With PET-OMat-S+D3(BJ) (machine-learned potential), we obtain for Ca$_2$PI (space group P3m1, no. 156) an E$_{form}$ of -1.50 eV atom⁻¹. Calculations on La2TaNbO8 (space group P2) (+1.5% shear strain between [100] and [010]) with MACE-MPA-0 (machine-learned potential) yield a strain energy of 0.502 meV per atom and a shear stress component of 0.761 GPa.